DFT results

## monoclinic La3Au2In4 in C2/m
r²SCAN results
shear modulus μ: 35.0 GPa
elastic modulus: 89.2 GPa
Poisson ratio: 0.28
calculated density: 8.72 g/cm³
B: 63.9 GPa
universal elastic anisotropy index: 0.23

## orthorhombic V4CrRu in Cmmm
r²SCAN results
shear modulus μ: 109 GPa
elastic modulus: 284 GPa
Poisson ratio: 0.30
calculated density: 7.68 g/cm³
B: 238 GPa
universal elastic anisotropy index: 0.31

## Nd2Ti2O5S2 in I4/mmm
r²SCAN results
shear modulus μ: 62.6 GPa
elastic modulus: 163 GPa
Poisson ratio: 0.30
calculated density: 5.09 g/cm³
B: 133 GPa
universal elastic anisotropy index: 0.85

## tetragonal YMg3Ag4 in P4/mmm
r²SCAN results
shear modulus μ: 28.7 GPa
elastic modulus: 75.6 GPa
Poisson ratio: 0.32
calculated density: 6.23 g/cm³
B: 69.1 GPa
universal elastic anisotropy index: 0.91